Simulation summary

One He atom in MgSiO3 (amorphous) (at one cell's bottleneck, in a ring of 2 Mg, 3 Si and 5 O atoms, centred 1.75 Å from the nearest atom of the undisturbed glass, closest contact He to O 2.10 Å) was studied in transition-state theory on r2SCAN+rVV10 (remark: not checked against measurements; a learned potential made the glass; uncertain by an order of magnitude or more; a real film may be far more permeable), where its decimal logarithm of the permeability P (mol m⁻¹ s⁻¹ Pa⁻¹) of that simulation cell in the dilute-gas limit at 25 °C equals -32.9, its decimal logarithm of the permeability P (mol m⁻¹ s⁻¹ Pa⁻¹) of that simulation cell in the dilute-gas limit at 200 °C equals -25.7, its decimal logarithm of the permeability P (mol m⁻¹ s⁻¹ Pa⁻¹) of that simulation cell in the dilute-gas limit at 400 °C equals -22.1 and its decimal logarithm of the permeability P (mol m⁻¹ s⁻¹ Pa⁻¹) of that simulation cell in the dilute-gas limit at 900 °C equals -18.4.